Calculated properties

When the band of the O-H stretch of weakly hydrogen-bonded OH bonded to two Al (the lower in wavenumber of 2 such; 2 modes per cell) at the reacting site after the step Ru(chd)(CO)3 → Ru(chd)(CO)2* + CO (chd = 1,3-cyclohexadiene) on hydroxylated α-Al₂O₃(0001) surface with 15.3 bridging OH groups per nm² (A_cell = 1.4 nm²) is calculated with rev-vdW-DF2 (remark: not checked against measurements; the product may have lower forms), the infrared intensity I⊥ (per cell, field perpendicular to the surface plane) is 130 km/mol.
When the band of the bend of CH bonded to two C and Ru (mixed with the skeletal bend at CH bonded to two C and Ru; the 6th highest in wavenumber of 6 such; 5 modes per cell) at the reacting site before the step O-Ru(C5H5)(CO)2* + H2O → O-Ru(OH)(CO)2* + CpH (earlier: RuCpEt(CO)2 binds at O-H and loses Et as C2H6) on α-cristobalite SiO2(101) with 4.9 single silanols per nm² (1.6 nm² cell) is calculated with rev-vdW-DF2 (remark: not checked against measurements), the infrared intensity I⊥ (per cell, field perpendicular to the surface plane) is 13 km/mol.
We ran rev-vdW-DF2 on the band of the bend of GeH bonded to three Ge (4 modes per cell) beside the reacting site before the step BH3(g) → BH2* + H* (at two bonded surface atoms (bare Ge and bare Ge)) on otherwise H-saturated Ge(110) surface (A_cell = 1.4 nm²) (remark: not checked against measurements) and found that its infrared intensity I⊥ (per cell, field perpendicular to the surface plane) is 2.6 km/mol.
We ran rev-vdW-DF2 on the band of the scissor of SiH2 bonded to two Ge (one mode per cell) at the reacting site before the step SiH2* → SiH* + H* (bridging neighbouring atoms of two dimers in one row (Ge and Ge)) on otherwise pristine 2×1-reconstructed silicon (001) surface (A_cell = 2.4 nm²) (remark: not checked against measurements) and found that its infrared intensity I⊥ (per cell, field perpendicular to the surface plane) is 48 km/mol.
When the band of the symmetric Mo-C stretch of CH bonded to two C and two Mo (mixed with the Mo-C stretch of CH bonded to two C and Mo; skeletal bend at CH bonded to two C and two Mo; one mode per cell) at the reacting site after the step RuCp2 → Ru(C5H5)* + C5H5* on clean (110) surface of molybdenum (A_cell = 1.1 nm²) is calculated with r2SCAN+rVV10 (remark: not checked against measurements; the product may have lower forms), the infrared intensity I⊥ (per cell, field perpendicular to the surface plane) is 0.1 km/mol.
When the band of the bend of OH bonded to Ga and In (the highest in wavenumber of 4 such; one mode per cell) at the reacting site before the step O-SiH2(NEt2)* + H2O → O-SiH2(OH)* + HNEt2 (earlier: SiH2(NEt2)2 binds at O-H and loses NEt2 as HNEt2) on amorphous InGaZnO₄ with a surface OH density of 6.9 nm⁻² (A_cell = 1.2 nm²) is calculated with r2SCAN+rVV10 (remark: not checked against measurements; one small patch, and a learned potential made the glass), the infrared intensity I⊥ (per cell, field perpendicular to the surface plane) is 5.3 km/mol.
We ran rev-vdW-DF2 on the band of the Mo-N stretch of N bonded to C and Mo (mixed with the C-N stretch of N bonded to C and Mo; bend of NH bonded to Mo and Si; one mode per cell) at the reacting site after the step N-H* + Mo(NtBu)2(NMe2)2 → N-Mo(NtBu)2(NMe2)* + HNMe2 on β-Si₃N₄(0001) with surface densities of 6.0 nm⁻² for NH₂ and 6.0 nm⁻² for NH (A_cell = 1.5 nm²) (remark: not checked against measurements; the product may have lower forms) and found that its infrared intensity I⊥ (per cell, field perpendicular to the surface plane) is 21 km/mol.
We ran PBEsol on the band of the rock of CH3 bonded to N (mixed with the antisymmetric N-C stretch of CH3 bonded to N; the lower in wavenumber of 2 such; 12 modes per cell) at the reacting site after the step Ti(NMe2)4 → Ti(NMe2)3* + NMe2* on Ru(0001), with a quarter layer of O in hcp hollows (2×2) (A_cell = 1.0 nm²) (remark: not checked against measurements; the product may have lower forms) and found that its infrared intensity I⊥ (per cell, field perpendicular to the surface plane) is 5.0 km/mol.
We ran r2SCAN+rVV10 on the band of the bend of OH bonded to two Hf (the highest in wavenumber of 5 such; one mode per cell) at the reacting site before the step O-H* + RuCp2 → O-Ru(C5H5)* + CpH on hydroxylated (1̄11)-oriented monoclinic HfO₂ surface with 2.3 × 10¹⁴ terminal and 2.3 × 10¹⁴ bridging OH per cm² (A_cell = 1.3 nm²) (remark: not checked against measurements) and found that its infrared intensity I⊥ (per cell, field perpendicular to the surface plane) is 0.4 km/mol.
When the band of the antisymmetric C-H stretch of CH2 bonded to C and Ir (one mode per cell) at the reacting site after the step Pt(MeCp)Me3 → C9H15Pt* + H* (Pt(MeCp)Me3 dissociates at a C-H bond of the ring's methyl) on Ir(111), with a quarter layer of O in fcc hollows (2×2) (1.0 nm² cell) is calculated with PBEsol (remark: not checked against measurements; the product may have lower forms), the infrared intensity I⊥ (per cell, field perpendicular to the surface plane) is 0.2 km/mol.